{"compound": "reaction HfCl3(NH2)(g) + e⁻ → HfCl2(NH2)(g) + Cl⁻(g)", "method": "B2GP-PLYP-D3(BJ)//ωB97X-D3(BJ)", "remark": "not checked against measurements", "0 K thermochemical threshold energy [eV]": 1.80}
{"compound": "the gas-phase dissociative ionization e⁻ + SiF2Cl → SiF2 + Cl⁺ + 2 e⁻", "method": "B2GP-PLYP-D3(BJ)//ωB97X-D3(BJ)", "remark": "not checked against measurements", "0 K thermochemical threshold energy [eV]": 15.52}
{"compound": "gas-phase dissociative ionization e⁻ + GeHMe3 → GeMe3 + H⁺ + 2 e⁻", "method": "ωB97M-V//ωB97X-D3(BJ)", "remark": "not checked against measurements", "0 K thermochemical threshold energy [eV]": 17.06}
{"compound": "gas-phase dissociative ionization e⁻ + Hf(NH2)(NMe2)3 → Hf(NH2)(NMe2)2 + NMe2⁺ + 2 e⁻", "method": "B2GP-PLYP-D3(BJ)//ωB97X-D3(BJ)", "remark": "not checked against measurements; a ground state's spin is unsure; the ion is taken intact, though it has a lower isomer", "0 K thermochemical threshold energy [eV]": 12.96}
{"compound": "gas-phase dissociative ionization e⁻ + BCl2(dmae) → BCl2⁺ + dmae + 2 e⁻", "system": "dmae: 2-dimethylaminoethoxo", "method": "B2GP-PLYP-D3(BJ)//ωB97X-D3(BJ)", "remark": "not checked against measurements", "0 K thermochemical threshold energy [eV]": 13.71}
{"compound": "the gas-phase dissociative ionization e⁻ + Ga(AsH3) → Ga⁺ + AsH3 + 2 e⁻", "method": "CCSD(T)//ωB97X-D3(BJ)", "remark": "not checked against measurements", "0 K thermochemical threshold energy [eV]": 6.07}
{"compound": "gas-phase ion-pair formation e⁻ + Ru(CO)4(thf) → Ru(CO)3(thf)⁻ + CO⁺ + e⁻", "system": "thf: tetrahydrofuran", "method": "ωB97M-V//ωB97X-D3(BJ)", "remark": "not checked against measurements", "0 K thermochemical threshold energy [eV]": 14.62}
{"compound": "the gas-phase dissociative ionization e⁻ + SiF3(NMe2) → SiF3⁺ + NMe2 + 2 e⁻", "method": "B2GP-PLYP-D3(BJ)//ωB97X-D3(BJ)", "remark": "not checked against measurements", "0 K thermochemical threshold energy [eV]": 13.61}
{"compound": "ZrCl2(OCH2CF3)⁺ (rearranged) + Cl + 2e⁻ channel in the electron ionization of gas-phase ZrCl3(OCH2CF3)", "method": "B2GP-PLYP-D3(BJ)//ωB97X-D3(BJ)", "remark": "not checked against measurements", "0 K thermochemical threshold energy [eV]": 11.84}
{"compound": "the gas-phase dissociative electron attachment e⁻ + WCl3(NH2) → WCl2(NH2) + Cl⁻", "method": "PBE0-D3(BJ)//ωB97X-D3(BJ)", "remark": "not checked against measurements", "0 K thermochemical threshold energy [eV]": 0.24}
{"compound": "Cl atom elimination from GaClI upon gas-phase electron capture to leave the GaI⁻ anion", "method": "PBE0-D3(BJ)//ωB97X-D3(BJ)", "remark": "not checked against measurements", "0 K thermochemical threshold energy [eV]": 1.72}
{"compound": "gas-phase DEA channel SiOF(OH) + e⁻ → SiOF + OH⁻", "method": "B2GP-PLYP-D3(BJ)//ωB97X-D3(BJ)", "remark": "not checked against measurements", "0 K thermochemical threshold energy [eV]": 3.54}